Simulation summary

Q: What does r2SCAN meta-GGA give for Cd2Sn2S3Se [R3m] (remark: without LO-TO splitting)?
A: The highest zone-center phonon is 244 cm-1.

Task: estimate the DFT (PBEsol) result for Co1 Mn1 [P-6m2, #187].
Answer: elastic constant C13 168.1 GPa, elastic constant C33 600.6 GPa, elastic constant C44 162.6 GPa, Poisson's ratio (Hill average) 0.277, longitudinal speed of sound in a polycrystal 7.429 km/s and transverse speed of sound in a polycrystal 4.126 km/s

Q: What does r2SCAN meta-GGA give for Cd1 Hg5 Te6 [P3m1, #156] (uniaxially strained by +0.8% along [0001])?
A: The volume is 35.6 Å³/atom.

Task: estimate the PET-OMAD-S (machine-learned potential) result for Br2 Cl1 In1 Sr1 [P2_1/m, #11].
Answer: formation energy -1.70 eV/atom

Task: estimate the HSE06 hybrid DFT result for Cu5InP [P4/mmm].
Answer: calculated band gap 0.00 eV

Task: estimate the r2SCAN meta-GGA result for Ba2AlTaO6 (barium aluminum tantalate) [Fm-3m, #225] (uniaxially strained by +0.5% along [001]).
Answer: density 7.563 g/cm³, mean distance to the nearest neighbour 2.147 Å, shortest distance from Ta to its first shell of neighbours 2.013 Å, longest distance from Ta to its first shell of neighbours 2.017 Å and mean transverse strain -0.161 %

Q: What does vdW-DF3-opt1 give for As2 Ca1 Cs2 Mg1 [P-4m2, #115]?
A: The volume is 32.3 Å³/atom.

Task: estimate the DFT (PBEsol) result for MnSn [P213].
Answer: density of states within about 0.2 eV of the Fermi level 0.554 states/eV per atom, spin polarisation near the Fermi level -32.09 % and largest spin moment on one atom 2.408 μB